| formula | system | theory | remark | result |
|---|---|---|---|---|
| pristine Rh(111) | reaction Hf(NMe2)4 → Hf(NMe2)3* + NMe2* (Hf(NMe2)4 = tetrakis(dimethylamido)hafnium) at a full inhibitor layer of aniline (bound by aniline → C6H6N* + ½ H2; 3.0 per nm²), 0.99 nm² cell | r²SCAN+rVV10 | an unconfirmed saddle; r2SCAN+rVV10's magnetism here may be an artefact; the inhibitors move aside, over an unknown barrier | interatomic distance between the reacting hafnium and nitrogen atoms at the transition state 3.93 Å; interatomic distance between the reacting hafnium and rhodium atoms at the transition state 5.23 Å; interatomic distance between the reacting nitrogen and rhodium atoms at the transition state 2.89 Å |
| (110) face of molybdenum with a half monolayer of atomic oxygen adsorbed in threefold hollow positions (2×1 periodicity) | reaction Hf(NMe2)4 → HfC6H18N3* + C2H6N* (Hf(NMe2)4 = tetrakis(dimethylamido)hafnium) at a full inhibitor layer of (dimethylamino)trimethylsilane (bound by SiMe3(NMe2) → SiC3H9* + C2H6N*; 1.1 per nm²), 1.82 nm² cell | r²SCAN+rVV10 | the inhibitors move aside, over an unknown barrier | interatomic distance between the reacting hafnium and nitrogen atoms at the transition state 2.86 Å; interatomic distance between the reacting nitrogen and molybdenum atoms at the transition state 2.14 Å; interatomic distance between the reacting hafnium and oxygen atoms at the transition state 2.44 Å |